Al2AsN in #8 | revTPSS | electronic DOS in a window of about ±0.2 eV centered on the Fermi energy 0.033 states/eV per atom
Ni2In-type Co2Ge, at p = 10 GPa | DFT (PBEsol) | electronic DOS in a window of about ±0.2 eV centered on the Fermi energy 0.998 states/eV per atom
In2CO in #156 | DFT (r2SCAN) | electronic DOS in a window of about ±0.2 eV centered on the Fermi energy 0.184 states/eV per atom | mean Fermi velocity ⟨vF⟩ 4.194 10⁵ m/s
AgCd in #227 | DFT (PBEsol) | electronic DOS in a window of about ±0.2 eV centered on the Fermi energy 0.251 states/eV per atom | mean Fermi velocity ⟨vF⟩ 14.83 10⁵ m/s
PtNiSn2 in #164 | DFT (r2SCAN) | electronic DOS in a window of about ±0.2 eV centered on the Fermi energy 0.426 states/eV per atom | mean Fermi velocity ⟨vF⟩ 8.547 10⁵ m/s
MnFeCo3Ni3 in P4mm | AM05 | electronic DOS in a window of about ±0.2 eV centered on the Fermi energy 1.239 states/eV per atom | spin polarization around the Fermi energy -0.66 % | maximum site-projected spin moment 2.625 μB
PbSiCSn in #156 | optB88-vdW (remark: doubtful: the average over energy may be far from the value at the Fermi level itself, and can even change the other way) | electronic DOS in a window of about ±0.2 eV centered on the Fermi energy 0.298 states/eV per atom
Bi4Ge in #139 | DFT (PBE) | electronic DOS in a window of about ±0.2 eV centered on the Fermi energy 0.591 states/eV per atom
LaFeGe in #189, in the unit cell of ScFeGe | DFT (r2SCAN) | electronic DOS in a window of about ±0.2 eV centered on the Fermi energy 0.898 states/eV per atom | spin polarization around the Fermi energy -33.13 % | maximum site-projected spin moment 2.569 μB
Pd in Fm-3m | DFT (PBE) | electronic DOS in a window of about ±0.2 eV centered on the Fermi energy 2.245 states/eV per atom | mean Fermi velocity ⟨vF⟩ 2.794 10⁵ m/s | arithmetic mean of the Voigt and Reuss shear moduli 43.54 GPa | Young's modulus E in the Hill approximation 120.3 GPa | c11 202.2 GPa | c12 153.3 GPa; vs observed: shear modulus 50 GPa, Young's modulus 123 GPa (fcc), C11 227.1 GPa (single crystal, 300 K), C12 176.1 GPa (fcc)
TiTe in Fm-3m | DFT (r2SCAN) (remark: not the ground state) | electronic DOS in a window of about ±0.2 eV centered on the Fermi energy 1.819 states/eV per atom | spin polarization around the Fermi energy 88.66 % | maximum site-projected spin moment 1.474 μB
SrRuO3 in I4/mcm, +2.4% uniaxial strain along [100] | WC | electronic DOS in a window of about ±0.2 eV centered on the Fermi energy 0.506 states/eV per atom | spin polarization around the Fermi energy -24.25 % | maximum site-projected spin moment 1.137 μB; vs observed: unstrained SrRuO3 (perovskite, Pnma): ordered moment 1.4 μB (for Ru, neutron diffraction)
Li2NiAlO4 in #12, ε_biax = -3% in the (001) plane | DFT (PBEsol) | electronic DOS in a window of about ±0.2 eV centered on the Fermi energy 0.298 states/eV per atom | spin polarization around the Fermi energy 99.92 % | maximum site-projected spin moment 0.729 μB | energy difference ΔE with respect to the unstrained lattice 13.36 meV atom⁻¹ | mean in-plane stress σ∥ (positive = tensile) -7.937 GPa
Pt3SSe3Te2 in #156, ε_biax = +1.5% in the (0001) plane | optB88-vdW (remark: doubtful) | electronic DOS in a window of about ±0.2 eV centered on the Fermi energy 0.303 states/eV per atom
BaMg2Pb in P4/mmm | DFT (r2SCAN) | electronic DOS in a window of about ±0.2 eV centered on the Fermi energy 0.617 states/eV per atom | mean Fermi velocity ⟨vF⟩ 5.483 10⁵ m/s
Hf3BC2 in #139, at p = 16 GPa | DFT (PBEsol) | electronic DOS in a window of about ±0.2 eV centered on the Fermi energy 0.254 states/eV per atom